formula, space group, method, result
Ag2 C1 La6 Rh1, P2₁/c, r2SCAN, nearest neighbours (La–C) 2.64 Å; nearest neighbours (La–Rh) 2.87 Å; nearest neighbours (La–Ag) 3.17 Å
Y5 Zn4 Zr1, P4/mmm, r2SCAN, formation energy -0.27 eV/atom
As2 Ca1 La1 Pt2, P-3m1, r2SCAN, unscreened plasma energy of free electrons 3.77 eV; least unscreened plasma energy over polarisations 0.85 eV; lowest plasmon 13.94 eV; plasmonic quality −ε1/ε2 at 633 nm 0.04; sunlight absorbed by an opaque piece 52 %; daylight through a 10 nm film 46 %
Au3 In1, I4/mmm, r2SCAN, elastic constant (C11) 146 GPa; elastic constant (C12) 123 GPa; elastic constant (C13) 119 GPa; elastic constant (C33) 143 GPa; elastic constant (C44) 22.4 GPa; elastic constant (C66) 24.9 GPa
F12 Pb1 Tl2 V3, C2/m, r2SCAN+U, states at Fermi level with spin-orbit coupling 0.18 per eV per atom
Co2 Ni8 Pt1, C2/m, r2SCAN, bulk modulus 224 GPa
Ra4LuIr3O12, R-3m, r2SCAN, formation energy -2.19 eV/atom
I6 Li2 Pt1, R-3, HSE06, calculated least direct gap 2.10 eV; calculated band gap with spin-orbit coupling 1.43 eV; calculated least direct gap with spin-orbit coupling 1.80 eV